Ni1 Sn2 Zn1 (P-3m1, no. 164) (-1% biaxial strain in the (0001) plane) was studied in SevenNet-l3i5 (machine-learned potential), where its lowest optical phonon at the zone centre (negative if imaginary) equals 95.31 cm⁻¹.

Ge3 Ni2 Pd2 Si1 (Pm, no. 6) was studied in MACE-MPA-0 (machine-learned potential), where its lowest optical phonon at the zone centre (negative if imaginary) equals 88.72 cm⁻¹.

Within DFT (LDA), CuPt-ordered In2AsSb (R3m) is found to have a lowest optical phonon at the zone centre (negative if imaginary) of 36.28 cm⁻¹.

Within DFT (LDA), B2 Te5 (I4/m, no. 87) is found to have a lowest optical phonon at the zone centre (negative if imaginary) of 88.15 cm⁻¹.

Within DFT-PBEsol, Hg2 Te3 Zn1 (C2, no. 5) is found to have a lowest optical phonon at the zone centre (negative if imaginary) of 27.30 cm⁻¹.

Bi1 O2 Sc1 Te1 (I4mm, no. 107) was studied in DFT-PBEsol, where its lowest optical phonon at the zone centre (negative if imaginary) equals 57.02 cm⁻¹.

Within PET-MAD-S 1.6 (machine-learned potential), As1 B4 P1 Sb2 (P3m1, no. 156) is found to have a lowest optical phonon at the zone centre (negative if imaginary) of 84.77 cm⁻¹.

Within revPBE, tetragonal titanium(II) hydride (+1% biaxial strain in the (110) plane, other dimensions held) is found to have a lowest optical phonon at the zone centre (negative if imaginary) of 1052 cm⁻¹.

Cd4ZnSe4Te (R3m) was studied in MACE-MPA-0+D3(BJ) (machine-learned potential), where its lowest optical phonon at the zone centre (negative if imaginary) equals 20.11 cm⁻¹.

Within DFT-r2SCAN, cubic rubidium silicofluoride (Fm-3m, no. 225) is found to have a lowest optical phonon at the zone centre (negative if imaginary) of 84.46 cm⁻¹, a mean electronic relative permittivity of 1.885, a long-wavelength refractive index (mean over directions) of 1.373 and a birefringence (extraordinary less ordinary index) of 0.000. Measurements on it find a refractive index of 1.3534 (at 589 nm).

Within PET-OMAD-S+D3(BJ) (machine-learned potential), CuPt-ordered Ga2PAs (R3m, no. 160) is found to have a lowest optical phonon at the zone centre (negative if imaginary) of 59.14 cm⁻¹.

Within SevenNet-0 (machine-learned potential), Gd2AuAs4 (P-4m2) is found to have a lowest optical phonon at the zone centre (negative if imaginary) of -59.17 cm⁻¹.

Within WC, EuGe2-type calcium disilicide (P-3m1, no. 164) is found to have a lowest optical phonon at the zone centre (negative if imaginary) of 184.9 cm⁻¹.

H2 K1 O3 P1 Te1 (Cm, no. 8) was studied in SevenNet-l3i5+D3(BJ) (machine-learned potential), where its lowest optical phonon at the zone centre (negative if imaginary) equals 64.75 cm⁻¹.

Within PBE+D3(BJ), Br2 O2 Pb1 Zr1 (P4mm, no. 99) is found to have a lowest optical phonon at the zone centre (negative if imaginary) of -49.15 cm⁻¹.

Within PET-OMat-S (machine-learned potential), IrCuAl2 (P4mm) is found to have a lowest optical phonon at the zone centre (negative if imaginary) of 124.1 cm⁻¹.

Within PET-OMAD-S (machine-learned potential), SnHfN2 (Ima2) is found to have a lowest optical phonon at the zone centre (negative if imaginary) of 60.93 cm⁻¹.

A two-dimensional structure of Nb1 S8 Sb2 Ta1 (+1% biaxial strain in its plane) was studied in DFT-PBE, where its lowest optical phonon at the zone centre (negative if imaginary) equals -65.28 cm⁻¹.

Li1 Na3 S4 Zn2 (Imm2, no. 44) was studied in MACE-MPA-0 (machine-learned potential), where its lowest optical phonon at the zone centre (negative if imaginary) equals 29.53 cm⁻¹.

A two-dimensional structure of Ge1 S2 Se2 Sn1 was studied in DFT-PBE, where its lowest optical phonon at the zone centre (negative if imaginary) equals 75.71 cm⁻¹.

O6 Pb2 Si1 Ti1 (Fm-3m, no. 225) was studied in DFT-PBEsol, where its lowest optical phonon at the zone centre (negative if imaginary) equals 83.87 cm⁻¹, its mean electronic relative permittivity equals 7.372, its long-wavelength refractive index (mean over directions) equals 2.715 and its birefringence (extraordinary less ordinary index) equals 0.000.

Within bond-order (force field), wurtzite cadmium(II) selenide (P6_3mc, no. 186) (+1.5% shear strain between [11-20] and [1-100]) is found to have a lowest optical phonon at the zone centre (negative if imaginary) of 53.56 cm⁻¹.

Bi2RuFeO6 (R3) was studied in SevenNet-0 (machine-learned potential), where its lowest optical phonon at the zone centre (negative if imaginary) equals 75.70 cm⁻¹.

chalcopyrite lithium indium ditelluride (+4.5% biaxial strain in the (001) plane) was studied in DFT-PBE, where its lowest optical phonon at the zone centre (negative if imaginary) equals 45.91 cm⁻¹.

Cu2 Ga1 In1 O4 (P2/m, no. 10) was studied in PET-MAD-S 1.6 (machine-learned potential), where its lowest optical phonon at the zone centre (negative if imaginary) equals 45.68 cm⁻¹.

VGeO4 (Cmmm) was studied in DFT-PBE, where its lowest optical phonon at the zone centre (negative if imaginary) equals 147.7 cm⁻¹.

Within PET-OMAD-S (machine-learned potential), NbCoPb (F-43m) (+4.5% biaxial strain in the (110) plane) is found to have a lowest optical phonon at the zone centre (negative if imaginary) of 149.7 cm⁻¹.

Within DFT-PBEsol, Al1 In1 O3 (P6_3/mmc, no. 194) (at 4.5 GPa) is found to have a lowest optical phonon at the zone centre (negative if imaginary) of 92.51 cm⁻¹, a mean electronic relative permittivity of 3.900, a long-wavelength refractive index (mean over directions) of 1.975 and a birefringence (extraordinary less ordinary index) of -0.054.

Cu2O (Pn-3m) (+1.2% biaxial strain in the (111) plane) was studied in PET-OMAD-S (machine-learned potential), where its lowest optical phonon at the zone centre (negative if imaginary) equals 25.07 cm⁻¹.

As1 Cr6 Si1 (Pm-3, no. 200) was studied in MACE-MPA-0 (machine-learned potential), where its lowest optical phonon at the zone centre (negative if imaginary) equals 137.4 cm⁻¹.

Hf3 N7 Ti1 Zr3 (I4mm, no. 107) was studied in PET-MAD-S 1.6 (machine-learned potential), where its lowest optical phonon at the zone centre (negative if imaginary) equals 62.76 cm⁻¹.

Within PET-OMat-S (machine-learned potential), Mg3 O4 Zn1 (Cmmm, no. 65) is found to have a lowest optical phonon at the zone centre (negative if imaginary) of 146.5 cm⁻¹.